Calculated properties

## triclinic Cd(OH)2·4H2O (P1)
r2SCAN+rVV10 results
net magnetic moment μ: 0.00 Bohr magnetons per atom

## hexagonal MnWB (P-62m)
r²SCAN results
crystal density: 13.09 g/cm³
formation energy with respect to competing phases: 29 meV/atom
cohesive energy of the solid: 6.13 eV/atom
DOS(E_F): 0.41 per eV per atom

## monoclinic cesium tetrachloromanganate(II) (P21/m)
PBE results
volume: 38.2 Å^3/atom

## trigonal V5F18 (P-31m)
r2SCAN+U results
remark: the magnetic order is undecided
net magnetic moment μ: 0.30 Bohr magnetons per atom

## Li2GeTeO6 (R3)
r2SCANh results
net magnetic moment μ: 0.00 Bohr magnetons per atom

## cubic NiCs2I6 (Fm-3m)
r2SCAN+rVV10 results
crystal density: 5.19 g/cm³
formation energy with respect to competing phases: 56 meV/atom
cohesive energy of the solid: 2.57 eV/atom

## cubic Fe4TiSi3 (Im-3m)
r²SCAN results
net magnetic moment μ: 0.00 Bohr magnetons per atom

## cubic sodium hexafluorotantalate (Fm-3m)
PBE0 results
calculated E_g^dir: 9.54 eV
crystal density: 3.53 g/cm³
formation energy with respect to competing phases: -97 meV/atom